Calculated properties

At the HSE06 level, pyrite-type SiN2 shows a volume of 7.2 Å3/atom.
At the LDA level, VIrRhCo in Pmmm (at 8 GPa) shows a volume of 12.0 Å3/atom.
At the HSEsol level, the lanthanum bismuth telluride La2BiTe in #59 shows an electronic density of states near the Fermi level (within about 0.4 eV) of 0.410 states/eV per atom.
At the LDA level, TaTiNbW4Cr in #166 (R-3m chemical order, 0% hetero-pairs) shows a calculated Eg of 0.00 eV.
According to HSE06, Ag4AlGa3S8 in C2 has an effective mass of electrons of 0.20 m0.
At the PET-OMat-S (machine-learned potential) level, MgHg3STe3 in #160 shows a formation energy per atom of -0.30 eV/atom.
According to PET-MAD-S 1.6 (machine-learned potential), the scandium titanium bismuth phosphide ScTi3Bi2P2 in #156 has a VRH shear modulus G of 58.95 GPa, an E_Hill of 146.7 GPa, a c11 of 159.7 GPa, a c12 of 54.80 GPa, a c13 of 70.26 GPa and a c33 of 152.6 GPa.
At the PBEsol level, Pb4SSe2Te in #123 shows a VRH shear modulus G of 28.10 GPa, an E_Hill of 71.37 GPa, a c11 of 88.23 GPa, a c12 of 57.19 GPa, a c13 of 10.55 GPa and a c33 of 132.3 GPa.
At the r²SCAN level, the copper gallium aluminum sulfide Cu2GaAlS4 in #82 (uniaxial [110] strain of +3%) shows an orientationally averaged effective hole mass (harmonic average) of 0.696 m0, an E(ε) − E(0) of 5.028 meV per atom and an applied uniaxial stress (σ > 0 for tension) of 2.979 GPa.
According to OFR2, ZrAuGa in P-6m2 has a formation energy per atom of -0.66 eV/atom.
At the GAM level, the calcium titanium aluminum oxide Ca3TiAl2O9 in #164 shows a calculated Eg of 0.00 eV.
According to r²SCAN, the yttrium copper silver selenide Y2CuAgSe4 in #6 (biaxially strained by -2.4% in the (001) plane) has a calculated min. direct gap of 1.723 eV.
According to MS-PBEl, intermetallic Ir2PtGa3 in #123 (remark: doubtful: the cell isn't fully relaxed) has an electronic density of states near the Fermi level (within about 0.2 eV) of 0.498 states/eV per atom.
At the PBEsol+DMFT level, the cobalt manganese niobium oxide CoMn2NbO6 in #1 shows a largest paramagnetic-state d-shell local moment at long times of 4.707 Bohr magnetons and a largest instantaneous d-shell moment m_inst of 4.737 Bohr magnetons.
According to PBEsol, the lanthanum nickel oxide La3Ni2O6 in #139 (biaxially strained by -2.4% in the (001) plane) has an electronic density of states near the Fermi level (within about 0.4 eV) of 0.335 states/eV per atom, an E(ε) − E(0) of 17.92 meV per atom and a mean in-plane stress (negative in compression) of -9.133 GPa.
At the HSEsol+SOC level, La2Ti2HfZrPt4 in #21 (fixed La2Sc2HfZrPt4 cell) shows an electronic density of states near the Fermi level (within about 0.2 eV) of 0.644 states/eV per atom.
According to mTASK, the cesium indium bismuth iodide Cs2InBiI6 in #146 has an orientationally averaged effective hole mass (harmonic average) of 0.083 m0.
According to r²SCAN, Ag6ZnGa in P-6m2 (at 6 GPa) has a volume of 15.9 Å3/atom.
At the AM05 level, the zirconium platinum germanide ZrPtGe in #62 (biaxially strained by +0.5% in the (001) plane) shows an electronic density of states near the Fermi level (within about 0.4 eV) of 0.302 states/eV per atom.
According to r2SCAN+rVV10, GeAs4STe6 in P-3m1 has a volume of 26.8 Å3/atom.
At the mBEEF level, Ti2Co8Zn3InGa2 in I4/mmm shows an electronic density of states near the Fermi level (within about 0.4 eV) of 0.368 states/eV per atom.
At the PET-OMat-S+D3(BJ) (machine-learned potential) level, C32H34N2O2S2 in P-1 (at 1.5 GPa) (remark: without LO-TO splitting) shows a maximum zone-center phonon frequency (no LO-TO splitting) of 3169 cm^-1.
According to HSE06, SiGe7 in #115 (P = 1.5 GPa) has a calculated min. direct gap of 1.053 eV.
According to HSE06, Ag2CoGeSe4 in Pmn21 (remark: not the ground state) has a net spin moment of 0.38 Bohr magnetons per atom.
According to PBEsol, the copper niobium oxide CuNbO3 in #14 (biaxially strained by -1% in the (001) plane) has a strong-absorption onset (α = 10 μm⁻¹) of 1.557 eV, a reflectivity at 589 nm of 35.90 %, a real part of the complex refractive index at 589 nm of 3.277, an extinction coefficient at 589 nm of 1.468, a real part of the complex refractive index at 193 nm of 2.005 and an extinction coefficient at 193 nm of 1.490.
According to PBEsol, intermetallic Zr9Pd11 in #87 (P = 4 GPa) has a volume of 17.5 Å3/atom.
At the PET-MAD-S 1.6 (machine-learned potential) level, In3B3PSb5 in Pmm2 (remark: without LO-TO splitting) shows a maximum zone-center phonon frequency (no LO-TO splitting) of 732 cm^-1.
According to r²SCAN, the zinc tantalum oxide ZnTa2O6 in #5 (under biaxial strain of +2.4% in the (001) plane, other dimensions fixed) has a nearest-neighbor distance averaged over all atoms of 1.894 Å, a shortest O–neighbor distance in the first coordination shell of 1.803 Å and a maximum first-shell O–neighbour separation r_max of 2.174 Å.
According to PBEsol, V2MoCoIr2Si3 in #38 has an electronic density of states near the Fermi level (within about 0.2 eV) of 0.999 states/eV per atom, a spin polarization P close to the Fermi level of 17.20 % and a largest on-site spin moment of 0.874 Bohr magnetons.
According to PBEsol+SOC, intermetallic TaNi5 in #123 has an electronic density of states near the Fermi level (within about 0.2 eV) of 0.969 states/eV per atom, a largest on-site spin moment of 0.440 Bohr magnetons and a maximum absolute site-resolved orbital moment m_orb of 0.035 Bohr magnetons.
According to PET-OMat-S (machine-learned potential), Ru9Co in P-6m2 has a compression modulus of 277 GPa.
At the GW (G₀W₀@r2SCAN) level, C9H11NO3 in #1 shows a calculated min. direct gap of 6.077 eV.